r2SCAN ΔSCF run on amorphous InGaO_x (In/Ga = 1/1), Ga atom (with a share of the trapped electrons; neighbours O at 1.86, 1.87 and 1.91 Å; nearest metal In at 2.60 Å; 4.75 Å from the defect) at interstitial H (charge -1; as a hydroxyl; nearest metals In at 2.4 Å, Ga at 2.6 Å, In at 2.8 Å, Ga at 3.1 Å and Ga at 3.3 Å) (remark: not checked against measurements; a learned potential made the glass; metals trap two of the electrons, and in HSE06 such forms are almost never as stable as charge +1; without the cell's charged background, about 0.2 eV higher per unit of positive charge) finished: Ga 2p XPS binding energy shift vs. the mean over Ga atoms in the defect-free film = -0.38 eV
LAK ΔSCF on r2SCAN geometries run on amorphous InGaO_x (In/Ga = 1/5), Ga atom (with a share of the trapped electrons; neighbours O at 1.88 and 1.92 Å; H at 1.84 Å; nearest metal In at 2.62 Å; 1.84 Å from the defect) at an O vacancy holding one H (charge -1; as H on metal; the missing O was bonded to 3 Ga; nearest metals Ga at 1.9 Å, Ga at 2.1 Å, Ga at 2.2 Å, Ga at 3.2 Å and Ga at 3.3 Å) (remark: not checked against measurements; a learned potential made the glass; metals trap two of the electrons, and in HSE06 such forms are almost never as stable as charge +1; without the cell's charged background, about 0.2 eV higher per unit of positive charge) finished: Ga 2p XPS binding energy shift vs. the mean over Ga atoms in the defect-free film = -0.68 eV
r2SCAN ΔSCF run on amorphous mixed oxide of indium, gallium and zinc in the atomic proportions 2:3:1, Ga atom (with a share of the trapped electrons; neighbours O at 1.86, 1.87 and 1.97 Å; nearest metal Ga at 2.39 Å; 2.34 Å from the defect) at interstitial H (charge -1; as a hydroxyl; nearest metals Ga at 2.3 Å, Zn at 2.5 Å, In at 2.6 Å, Ga at 3.1 Å and In at 3.1 Å) (remark: not checked against measurements; a learned potential made the glass; metals trap two of the electrons, and in HSE06 such forms are almost never as stable as charge +1; includes a lasting rearrangement of the glass; without the cell's charged background, about 0.2 eV higher per unit of positive charge) finished: Ga 2p XPS binding energy shift vs. the mean over Ga atoms in the defect-free film = -0.42 eV
r2SCAN ΔSCF on HSE06 geometries run on SiO2 on the polar faces of GaN, Ga atom (bonded to 3 N at 1.90 to 1.91 Å and 1 S at 2.25 Å; bonded to the added S; 1.5 Å into the GaN from the interface at the N face (000-1) of GaN) at an N dangling bond (backed by three Ga) with S in place of the N (charge 0; 0.4 Å into the GaN from the interface at the N face (000-1) of GaN) in a stack (remark: atoms' shifts narrowly missed their lab check; one small model of the interface) finished: EB(Ga 2p) − ⟨EB⟩(Ga 2p inside defect-free GaN) = 0.06 eV
LAK ΔSCF on r2SCAN geometries run on amorphous Ga-Zn oxide (Ga:Zn = 2:1), Ga atom (with a share of the trapped electrons; neighbours O at 1.88, 1.89 and 1.93 Å; nearest metal Ga at 2.56 Å; 1.65 Å from the defect) at an O vacancy (charge 0; the missing O was bonded to 2 Ga and 1 Zn; nearest metals Ga at 1.4 Å, Ga at 1.6 Å, Zn at 2.4 Å, Ga at 3.1 Å and Ga at 3.3 Å) (remark: not checked against measurements; a learned potential made the glass) finished: Ga 2p XPS binding energy shift vs. the mean over Ga atoms in the defect-free film = -0.38 eV
LAK ΔSCF on r2SCAN geometries run on amorphous GaZnO_x (Ga/Zn = 1/1), Ga atom (with a share of the trapped electrons; neighbours O at 1.85, 1.96 and 2.06 Å; nearest metal Ga at 2.49 Å; 1.22 Å from the defect) at an O vacancy (charge 0; the missing O was bonded to 2 Ga and 2 Zn; nearest metals Ga at 1.2 Å, Ga at 1.6 Å, Zn at 2.4 Å, Zn at 2.4 Å and Zn at 3.4 Å) (remark: not checked against measurements; a learned potential made the glass) finished: Ga 2p XPS binding energy shift vs. the mean over Ga atoms in the defect-free film = -0.02 eV
r2SCAN ΔSCF run on amorphous GaZnO_x (Ga/Zn = 5/1), Ga atom (with a share of the trapped electrons; neighbours O at 1.84, 1.90 and 1.96 Å; nearest metal Ga at 2.39 Å; 1.56 Å from the defect) at an O vacancy (charge 0; the missing O was bonded to 3 Ga; nearest metals Ga at 1.5 Å, Ga at 1.6 Å, Ga at 2.8 Å, Ga at 3.1 Å and Ga at 3.7 Å) (remark: not checked against measurements; a learned potential made the glass) finished: Ga 2p XPS binding energy shift vs. the mean over Ga atoms in the defect-free film = -0.16 eV
r2SCAN ΔSCF run on Ga2O3 (amorphous), Ga atom (with a share of the trapped electrons; neighbours O at 1.94, 1.97, 2.01 and 2.04 Å; nearest metal Ga at 2.52 Å; 1.43 Å from the defect) at an O vacancy (charge 0; the missing O was bonded to 3 Ga; nearest metals Ga at 1.4 Å, Ga at 1.7 Å, Ga at 2.3 Å, Ga at 3.3 Å and Ga at 3.4 Å) (remark: not checked against measurements; a learned potential made the glass; includes a lasting rearrangement of the glass) finished: Ga 2p XPS binding energy shift vs. the mean over Ga atoms in the defect-free film = -0.81 eV